First-principles data

BiAs7 (space group R3m) was studied in PBEsol+D3(BJ) (remark: doubtful), where its electronic DOS in a window of about ±0.4 eV centered on the Fermi energy equals 0.163 states/eV per atom.
LaRhSi3 (space group No. 107) was studied in PBEsol, where its electronic DOS in a window of about ±0.4 eV centered on the Fermi energy equals 0.334 states/eV per atom.
Within LDA, a neutral Pd-on-Pt antisite in L11 PtPd (32-atom cell) (remark: doubtful) is found to have an electronic DOS in a window of about ±0.4 eV centered on the Fermi energy of 1.554 states/eV per atom.
Within PBE, P substituting for C (next to 3 Si and 1 W) in WSiC2 (space group P3m1) (25% P) is found to have an electronic DOS in a window of about ±0.4 eV centered on the Fermi energy of 0.431 states/eV per atom.
Sn substituting for Sb in beta-tin-type InSb (space group I-4m2) (under -0.8% of biaxial strain in the (001) plane, 12.5% Sn) was studied in PBEsol, where its electronic DOS in a window of about ±0.4 eV centered on the Fermi energy equals 0.396 states/eV per atom.
NbV2WSi8 (space group No. 47) was studied in PBEsol, where its electronic DOS in a window of about ±0.4 eV centered on the Fermi energy equals 0.344 states/eV per atom.
Within r2SCAN, P substituting for As in lautite (CuAsS) (space group Pnma) (25% P) is found to have an electronic DOS in a window of about ±0.4 eV centered on the Fermi energy of 0.078 states/eV per atom.
Sb substituting for Se (site 3 of 4) in WMoSe2Te2 (space group Pm) (25% Sb) was studied in PBE, where its electronic DOS in a window of about ±0.4 eV centered on the Fermi energy equals 0.356 states/eV per atom.
A Cl atom occupying a N lattice site (next to 2 Hf and 4 Zr) in ordered Hf0.25Zr0.75N (space group No. 44) (25% Cl) was studied in r2SCAN+rVV10, where its electronic DOS in a window of about ±0.4 eV centered on the Fermi energy equals 0.370 states/eV per atom.
An In atom occupying a Pb lattice site in Cu3Au-type NaPb3 (4.17% In) was studied in LDA, where its electronic DOS in a window of about ±0.4 eV centered on the Fermi energy equals 0.398 states/eV per atom.
Within PBEsol, neutral interstitial B in Pt3Au2Ag (space group No. 38) (36-atom cell) is found to have an electronic DOS in a window of about ±0.4 eV centered on the Fermi energy of 0.471 states/eV per atom.
Within PBE, In2GaAs2Sb (space group No. 156) is found to have an electronic DOS in a window of about ±0.4 eV centered on the Fermi energy of 0.094 states/eV per atom.
Within r2SCAN, the (11-20) surface of NiAs-type CrTe (space group P63/mmc) (8.1 Å film) is found to have an electronic DOS in a window of about ±0.4 eV centered on the Fermi energy of 0.362 states/eV per atom, a spin polarization near EF of 84.19 % and a highest spin magnetic moment among all atomic sites of 3.709 μ_B.
aurostibite (AuSb2) was studied in r2SCAN+D4, where its electronic DOS in a window of about ±0.4 eV centered on the Fermi energy equals 0.403 states/eV per atom.
Within revTPSS, an I atom occupying a Se lattice site (site 1 of 3) in NbMoSSe3 (space group No. 156) (1 in 12) is found to have an electronic DOS in a window of about ±0.4 eV centered on the Fermi energy of 0.349 states/eV per atom.
Al2Cu (space group No. 164) was studied in AM05, where its electronic DOS in a window of about ±0.4 eV centered on the Fermi energy equals 0.278 states/eV per atom.